LDA gives La2MgScNi4Ga4 (C2/m) a DOS near E_F (about ±0.4 eV) of 0.751 states/eV per atom.
HSE predicts that MgCdPb2P4 (magnesium cadmium lead phosphide) (I-4, #82) has a theoretical E_g of 0.64 eV.
rev-vdW-DF2 gives BaMnCoP2 (I-4m2) a theoretical E_g of 0.00 eV.
PET-MAD-S 1.6 (machine-learned potential) predicts that CsNbI6 (R-3m) has a c11 of 16.68 GPa, a c12 of 7.85 GPa, a c13 of 2.47 GPa, a c33 of 18.46 GPa and a c44 of -2.87 GPa.
HSEsol gives BaAuSn intermetallic (P6_3/mmc, #194) an atomic volume of 31.3 Å^3/atom.
GGA-PBEsol gives MgPb2SSe2 (Cmc21) a v_t (polycrystal) of 1.782 km/s and a θ_D from the mean sound velocity of 198.8 K.
r²SCAN gives PbSe2 (lead selenide) (I4/mcm, #140) (pressurized to 1 GPa) (remark: doubtful: the k-mesh, or the interpolation on it, may be too coarse; without LO-TO splitting) a highest Γ-point phonon frequency of 270 cm-1.
HSE gives Ba2SrSi6 (barium strontium silicide) (R-3, #148) a theoretical E_g of 0.00 eV.
GGA-PBEsol gives Zr2RuSi2 (zirconium ruthenium silicide) (Immm, #71) a DOS near E_F (about ±0.2 eV) of 0.568 states/eV per atom.
GGA-PBEsol predicts that CuSnBi intermetallic (F-43m, #216) (pressurized to 4.5 GPa) has an atomic volume of 22.4 Å^3/atom.
HSE gives CdZnSnSe4 (cadmium zinc tin selenide) (I-4, #82) (+2% biaxial strain parallel to (001)) a theoretical E_g of 1.76 eV.
GGA-PBEsol predicts that Mg2CdZnO4 (magnesium cadmium zinc oxide) (R3m, #160) (uniaxially strained by +3% along [0001], zero transverse strain) has a theoretical E_g^dir of 1.250 eV.
r²SCAN gives In2S (indium sulfide) (Cmcm, #63) (-1.5% biaxial strain parallel to (001)) an atomic volume of 24.1 Å^3/atom.
GGA-PBEsol predicts that HfTaGa (Ima2) has an atomic volume of 17.6 Å^3/atom.
r²SCAN predicts that MnInCd intermetallic (Pmmm, #47) has a formation enthalpy of 0.01 eV/atom.
GAM predicts that LaAg3Al2 intermetallic (P6/mmm, #191) has a DOS near E_F (about ±0.2 eV) of 0.656 states/eV per atom.